First-principles data

crystal, symmetry, system, theory, remark, result
tetragonal PbSnSeTe, P4mm, "ε_[001] = -3%, uniaxial", DFT-PBEsol, doubtful, total energy per atom referenced to zero strain 9.769 meV atom⁻¹
rhombohedral Zn3Pb4S3Se4, R3m, -, DFT-PBEsol, -, V/N 23.2 Å³/atom
orthorhombic intermetallic Co3Ni3Pd2, Pmmm, -, DFT-PBEsol, -, DOS within ~0.2 eV of EF 1.270 states/eV per atom; spin polarisation in the vicinity of the Fermi level -76.77 %; largest atomic spin magnetic moment 1.834 μ_B
rhombohedral tin zinc telluride SnZn4Te5, R-3m, -, DFT-PBEsol, -, E_form -0.19 eV/atom
Au2GeSe3, Cc, -, DFT-PBEsol, -, V/N 23.6 Å³/atom
monoclinic Cu2SO3, P21/c, -1.6% isotropic strain within the (010) plane, DFT-PBEsol, doubtful, mh* (harmonic average over directions) 3.864 m_0
monoclinic intermetallic Ca8Ni3Pt, Pm, "ε_[001] = -2.4%, uniaxial", DFT (r2SCAN), -, first-shell Ni bond distance (max.) 2.544 Å; ⟨ε⊥⟩ 0.545 %
orthorhombic ordered HgS0.2Te0.8, Imm2, -, DFT-PBEsol, -, incompressibility 44 GPa
L21 MnCo2Sn, -, -, HSEsol, -, calculated electronic band gap 0.00 eV
La2Cu2AlGa5, Amm2, "+2.4% uniaxial strain along [001], other dimensions held", HISS+SOC, -, calculated electronic band gap 0.00 eV
trigonal HfVS2Se2, P-3m1, at the lattice parameters of HfTaS2Se2, r²SCAN+SOC, -, DOS within ~0.2 eV of EF 0.300 states/eV per atom; largest atomic spin magnetic moment 1.451 μ_B; maximum absolute m_orb over all atomic sites 0.041 μ_B
tetragonal intermetallic Fe7Pd9, I4/mmm, -0.5% isotropic strain within the (110) plane, DFT-PBEsol, not the ground state, DOS within ~0.4 eV of EF 1.493 states/eV per atom; spin polarisation in the vicinity of the Fermi level -12.87 %; largest atomic spin magnetic moment 2.961 μ_B; total energy per atom referenced to zero strain 0.555 meV atom⁻¹; average in-plane stress (tensile positive) -1.543 GPa
tetragonal manganese germanide MnGe2, I4/mcm, -, HISS, -, total magnetic moment per atom 0.86 Bohr magnetons per atom
CuCrTe2, R-3m, at 2 GPa, DFT (r2SCAN), -, total magnetic moment per atom 0.75 Bohr magnetons per atom
orthorhombic Ag2SiSeTe2, Cmc21, +0.8% isotropic strain within the (100) plane, DFT-PBEsol, -, V/N 27.6 Å³/atom
trigonal Sn2GeSeTe2, P3m1, -2% isotropic strain within the (0001) plane, DFT (r2SCAN), -, strain perpendicular to the (0001) plane 2.909 %